Task: estimate the r2SCAN+rVV10 result for potassium calcium magnesium arsenide (K2CaMgAs2) [P-4m2, tetragonal].
Answer: CBM effective mass 0.19 mₑ

Q: What does AM05 give for Sr3ZnO4 [Cmmm]?
A: The CBM effective mass is 0.29 mₑ.

Task: estimate the DFT-PBEsol result for InAlS2 [Pnma].
Answer: CBM effective mass 0.24 mₑ

Task: estimate the DFT-r2SCAN result for Ge2Bi2STe4 [R3m, rhombohedral].
Answer: CBM effective mass 0.23 mₑ